Computed values

Within r²SCAN with HSE06 band edges, Pb on InP(001) (remark: this method failed a lab check: a barrier's change between two contacts on one III–V crystal; this method failed a lab check: a barrier's change between two nitrides or other such compounds on Si or Ge) is found to have an electron barrier height of 0.589 eV and a hole barrier height of 0.747 eV.

Within r²SCAN+rVV10 with HSE06 band edges, Pd(111) on NaF(001) (rock salt structure) is found to have an electron barrier height of 4.58 eV.

the SnO2(101)/Ru(0001) interface was studied in r²SCAN+rVV10 with HSE06 band edges, where its electron barrier height equals 0.226 eV.

Within r²SCAN+rVV10 with HSE06 band edges, cubic Th3P4(110) covered by fcc Au(111), fit 2 (remark: this method failed a lab check: a barrier's change between two metals on one substrate) is found to have an electron barrier height of -0.143 eV and a hole barrier height of 0.689 eV.

Within r²SCAN+rVV10 with HSE06 band edges, P63/mmc Tb(10-11) on I-42d SiO2(001), fit 2 (remark: this method failed a lab check: a barrier's change between two metals on one substrate; 4f levels left out) is found to have an electron barrier height of 1.88 eV and a hole barrier height of 5.95 eV.

Rh/In2AsP(001) was studied in r²SCAN with HSE06 band edges (remark: this method failed a lab check: a barrier's change between two contacts on one III–V crystal; this method failed a lab check: a barrier's change between two nitrides or other such compounds on Si or Ge), where its electron barrier height equals -0.124 eV and its hole barrier height equals 0.874 eV.

Within r²SCAN+rVV10 with HSE06 band edges, cubic MnSe(100) covered by α-Al(100) (remark: this method failed a lab check: a barrier's change between two metals on one substrate) is found to have an electron barrier height of 1.01 eV and a hole barrier height of 1.19 eV.

Within r²SCAN+rVV10 with HSE06 band edges, ML ZrSe2 contacted by WSi2(110) (remark: this method failed a lab check: a barrier's change between two contacts, against spectra) is found to have an electron barrier height of 0.307 eV and a hole barrier height of 0.735 eV.

Within r²SCAN+rVV10 with HSE06 band edges, Im-3m K(110) on I41/amd ZrSiO4(100) (remark: this method failed a lab check: a barrier's change between two metals on one substrate) is found to have an electron barrier height of 1.01 eV and a hole barrier height of 5.48 eV.

trigonal BaSb2O6(10-11) covered by hexagonal Mg(10-10) was studied in r²SCAN+rVV10 with HSE06 band edges (remark: this method failed a lab check: a barrier's change between two metals on one substrate), where its electron barrier height equals 0.215 eV and its hole barrier height equals 4.65 eV.

rock-salt MgO(100) covered by cubic FeCo(110), fit 2 was studied in r²SCAN+rVV10 with HSE06 band edges (remark: this method failed a lab check: a barrier's change between two metals on one substrate), where its electron barrier height equals 3.32 eV and its hole barrier height equals 3.37 eV.

Within r²SCAN+rVV10 with HSE06 band edges, monoclinic CuNbO3(021) covered by fcc Pd(111) (remark: this method failed a lab check: a barrier's change between two metals on one substrate) is found to have an electron barrier height of 1.09 eV and a hole barrier height of 1.15 eV.

Within r²SCAN with hybrid band edges, amorphous PYO4 on 4H-SiC (remark: a learned potential made the glass; this method failed a lab check: barrier for electrons) is found to have an electron injection barrier of 2.54 eV.

Within r²SCAN+rVV10 with HSE06 band edges, cubic RbCaF3(100) covered by face-centered cubic Ag(100) (remark: this method failed a lab check: a barrier's change between two metals on one substrate) is found to have an electron barrier height of 3.62 eV and a hole barrier height of 5.10 eV.

Within r²SCAN+rVV10 with HSE06 band edges, trigonal TiS2(0001) covered by fluorite-type NiSi2(111) (remark: this method failed a lab check: a barrier's change between two metals on one substrate) is found to have an electron barrier height of 0.217 eV and a hole barrier height of 0.397 eV.

tetragonal TlInTe2(110) covered by tetragonal ZrSiSe(001) was studied in r²SCAN+rVV10 with HSE06 band edges (remark: this method failed a lab check: a barrier's change between two metals on one substrate), where its electron barrier height equals 0.957 eV and its hole barrier height equals -0.0447 eV.

rock-salt NdN(100) covered by fcc Cu(100) was studied in r²SCAN+rVV10 with HSE06 band edges (remark: this method failed a lab check: a barrier's change between two metals on one substrate; 4f levels left out), where its electron barrier height equals -0.306 eV and its hole barrier height equals 0.801 eV.

hexagonal BaAgSb(0001) covered by hexagonal WN(0001) was studied in r²SCAN+rVV10 with HSE06 band edges (remark: this method failed a lab check: a barrier's change between two metals on one substrate), where its electron barrier height equals 0.863 eV and its hole barrier height equals -0.508 eV.

Within r²SCAN+rVV10 with HSE06 band edges, β-KBiS2(10-14) covered by fcc Au(110), fit 2 (remark: this method failed a lab check: a barrier's change between two metals on one substrate) is found to have an electron barrier height of 0.133 eV and a hole barrier height of 1.56 eV.

Within r²SCAN+rVV10 with HSE06 band edges, P6/mmm BaAg5(11-21) on Pnna SnWO4(010) (remark: this method failed a lab check: a barrier's change between two metals on one substrate) is found to have an electron barrier height of 0.161 eV and a hole barrier height of 1.62 eV.

cubic GaN(110) covered by orthorhombic ScGe2(001) was studied in r²SCAN+rVV10 with HSE06 band edges (remark: this method failed a lab check: a barrier's change between two metals on one substrate), where its electron barrier height equals 0.671 eV and its hole barrier height equals 2.33 eV.

Within r²SCAN+rVV10 with HSE06 band edges, Fm-3m Pb(100) on Pca21 HfO2(100) (remark: this method failed a lab check: a barrier's change between two metals on one substrate) is found to have an electron barrier height of 1.73 eV and a hole barrier height of 4.31 eV.

Within r²SCAN+rVV10 with HSE06 band edges, ML SnS2 contacted by Pd(111) (remark: this method failed a lab check: a barrier's change between two contacts, against spectra) is found to have an electron barrier height of 0.395 eV and a hole barrier height of 2.07 eV.

trigonal La2O2Se(0001) covered by orthorhombic PtGe2(010) was studied in r²SCAN+rVV10 with HSE06 band edges (remark: this method failed a lab check: a barrier's change between two metals on one substrate), where its electron barrier height equals 1.31 eV and its hole barrier height equals 1.96 eV.

hexagonal InGaO3(11-20) covered by fcc Pd(110), fit 2 was studied in r²SCAN+rVV10 with HSE06 band edges (remark: this method failed a lab check: a barrier's change between two metals on one substrate), where its electron barrier height equals 0.556 eV and its hole barrier height equals 2.74 eV.

Within r²SCAN with HSE06 band edges, NiGe/Ga2AsSb(110) (remark: this method failed a lab check: a barrier's change between two contacts on one III–V crystal; this method failed a lab check: a barrier's change between two nitrides or other such compounds on Si or Ge) is found to have an electron barrier height of 0.143 eV and a hole barrier height of 0.269 eV.

Within r²SCAN+rVV10 with HSE06 band edges, perovskite CaSnO3(001) covered by tetragonal TiSb2(101), fit 2 (remark: this method failed a lab check: a barrier's change between two metals on one substrate) is found to have an electron barrier height of 0.283 eV and a hole barrier height of 3.92 eV.

tetragonal Sr3SiO5(110) covered by hexagonal NbAu2(10-10), fit 2 was studied in r²SCAN+rVV10 with HSE06 band edges (remark: this method failed a lab check: a barrier's change between two metals on one substrate), where its electron barrier height equals 2.36 eV and its hole barrier height equals 3.26 eV.

Within r²SCAN+rVV10 with HSE06 band edges, monoclinic GdNbO4(010) covered by cubic NiAl(110), fit 2 (remark: this method failed a lab check: a barrier's change between two metals on one substrate; 4f levels left out) is found to have an electron barrier height of 0.640 eV and a hole barrier height of 4.55 eV.

orthorhombic PdS2(001) covered by hexagonal NdGa2(10-11) was studied in r²SCAN+rVV10 with HSE06 band edges (remark: this method failed a lab check: a barrier's change between two metals on one substrate; 4f levels left out), where its electron barrier height equals 0.431 eV and its hole barrier height equals 0.475 eV.

monoclinic Bi2Se3O10(110) covered by bcc Cs(110) was studied in r²SCAN+rVV10 with HSE06 band edges (remark: this method failed a lab check: a barrier's change between two metals on one substrate), where its electron barrier height equals 1.33 eV and its hole barrier height equals 3.37 eV.

hexagonal ZnO(10-10) covered by TiSi2(010) [Cmcm] was studied in r²SCAN+rVV10 with HSE06 band edges (remark: this method failed a lab check: a barrier's change between two metals on one substrate), where its electron barrier height equals -0.242 eV and its hole barrier height equals 2.76 eV.